First-principles data

Within DFT-r2SCAN, SrCu6Ga4 in P-6m2, #187 is found to have a Cu 3d orbital occupancy per atom of 9.7, a Cu 3d-band center vs. EF (occupied states) of -3.27 eV, a Ga 4s orbital occupancy per atom of 1.4, a Ga 4s-band center vs. EF (occupied states) of -6.50 eV, a Ga 4p orbital occupancy per atom of 2.7 and a Ga 4p-band center vs. EF (occupied states) of -3.18 eV.

Mn3Te4 in C2/m was studied in DFT-r2SCAN, where its D(EF) equals 0.40 per eV per atom.

ZnVO(SeO3)2 in P21/c, #14 was studied in r2SCAN+U shifted to the HSE06 gap, where its lowest photon energy with direct absorption coefficient α_dir ≥ 1 μm⁻¹ equals 4.72 eV, its computed offset of the absorption onset above the band gap equals 1.26 eV, its lowest photon energy with direct absorption coefficient α_dir ≥ 10 μm⁻¹ equals 5.30 eV, its 589 nm absorption coefficient due to k-conserving transitions equals 0.00 per μm and its ideal PCE at 0.5 μm absorber thickness (direct transitions only) equals 0.2 %.

Within DFT-r2SCAN, Y3Pt4Ga4 in Immm, #71 is found to have a ⟨V_Bader⟩(Y) of 14.8 Å³, a ⟨V_Bader⟩(Pt) of 26.1 Å³ and a ⟨V_Bader⟩(Ga) of 14.8 Å³.

Within DFT-r2SCAN, NaLi3Ru2O6 in C2/m is found to have a cell volume per atom of 9.4 Å^3/atom.

bismuth-II was studied in r2SCAN+rVV10, where its D(EF) equals 0.51 per eV per atom.

Within DFT-HSE06, CrPa2O7 in R-3m is found to have a computed energy gap for one spin direction of 4.50 eV.

Within DFT-r2SCAN, Y3PdPt2Sn3 in P-62m, #189 is found to have a computed SOC-corrected band gap of 0.00 eV.

C9H10Br2O in P-1, #2 was studied in r2SCAN+rVV10, where its E above hull equals 173 meV per atom, its cohesive energy (E_coh) equals 4.61 eV/atom and its ρ_calc equals 2.06 g/cc.

Within r2SCAN+U shifted to the HSE06 gap, o-LuFeO3 is found to have a lowest photon energy with direct absorption coefficient α_dir ≥ 1 μm⁻¹ of 3.72 eV, a computed offset of the absorption onset above the band gap of 0.02 eV, a lowest photon energy with direct absorption coefficient α_dir ≥ 10 μm⁻¹ of 3.91 eV, a 589 nm absorption coefficient due to k-conserving transitions of 0.00 per μm and an ideal PCE at 0.5 μm absorber thickness (direct transitions only) of 0.5 %.

Within DFT-r2SCAN, YRuAl5 in P4/mmm, #123 is found to have a single-crystal elastic constant C11 of 208 GPa, a single-crystal elastic constant C12 of 34.4 GPa, a single-crystal elastic constant C13 of 57.6 GPa, a single-crystal elastic constant C33 of 193 GPa, a single-crystal elastic constant C44 of 82.2 GPa and a single-crystal elastic constant C66 of 57.3 GPa.

Within DFT-r2SCAN, Ti4V2Si3C3 in C2/c is found to have an EFG tensor eigenvalue Vzz for V of 0.53 ×10²¹ V/m², an electric field gradient asymmetry η at the vanadium nucleus of 0.18, a magnitude of the V quadrupole coupling constant of 0.672 MHz and a highest nuclear quadrupole resonance frequency of vanadium of 0.143 MHz.

Within DFT-r2SCAN, V3Ru4Ge in Pmmm, #47 is found to have a cell volume per atom of 13.4 Å^3/atom.

Within DFT-r2SCAN, La5NiGe3 in P63/mcm, #193 is found to have a D(EF) of 0.77 per eV per atom.

RaPdF6 in R-3m, #166 was studied in r2SCAN shifted to the HSE06 gap, where its lowest photon energy with direct absorption coefficient α_dir ≥ 1 μm⁻¹ equals 4.59 eV, its computed offset of the absorption onset above the band gap equals 0.24 eV, its lowest photon energy with direct absorption coefficient α_dir ≥ 10 μm⁻¹ equals 5.97 eV, its 589 nm absorption coefficient due to k-conserving transitions equals 0.00 per μm and its ideal PCE at 0.5 μm absorber thickness (direct transitions only) equals 0.0 %.

SrGa2Sb2 in R-3m, #166 was studied in r2SCAN+rVV10, where its EFG tensor eigenvalue Vzz for Sr equals 0.99 ×10²¹ V/m², its electric field gradient asymmetry η at the strontium nucleus equals 0.00, its magnitude of the Sr quadrupole coupling constant equals 7.33 MHz, its highest nuclear quadrupole resonance frequency of strontium equals 1.22 MHz, its EFG tensor eigenvalue Vzz for Ga equals -5.63 ×10²¹ V/m² and its electric field gradient asymmetry η at the gallium nucleus equals 0.00.